{"compound": "MgTi₄S₈", "space_group": "C2/m", "method": "DFT-r2SCAN", "DOS at E_F [per eV per atom]": 0.48}
{"compound": "VSiP", "space_group": "C2/m", "method": "DFT-r2SCAN", "DOS at E_F [per eV per atom]": 0.19}
{"compound": "MgPdCuAu", "space_group": "Pmmm", "method": "DFT-r2SCAN", "DOS at E_F [per eV per atom]": 0.19}
{"compound": "Mo2Mn5SiB2", "space_group": "P4/mbm", "method": "DFT-r2SCAN", "DOS at E_F [per eV per atom]": 0.68}
{"compound": "PdAu2Zn7", "space_group": "P3m1", "method": "DFT-r2SCAN", "DOS at E_F [per eV per atom]": 0.28}
{"compound": "SrCaY₂", "space_group": "P4mm", "method": "DFT-r2SCAN", "DOS at E_F [per eV per atom]": 0.82}
{"compound": "CrCo₂Rh", "space_group": "I-4m2", "method": "DFT-r2SCAN", "DOS at E_F [per eV per atom]": 0.72}
{"compound": "CaMg₂Ga", "space_group": "Cmcm", "method": "DFT-r2SCAN", "DOS at E_F [per eV per atom]": 0.48}
{"compound": "BaLaPd₄", "space_group": "F-43m", "method": "DFT-r2SCAN", "DOS at E_F [per eV per atom]": 0.63}
{"compound": "SrZnIn3", "space_group": "Cmcm", "method": "DFT-r2SCAN", "DOS at E_F [per eV per atom]": 0.27}
{"compound": "LaMg₁₂", "space_group": "I4/mmm", "method": "DFT-r2SCAN", "DOS at E_F [per eV per atom]": 0.37}
{"compound": "Nb2Mo4Si5", "space_group": "Ibam", "method": "DFT-r2SCAN", "DOS at E_F [per eV per atom]": 0.59}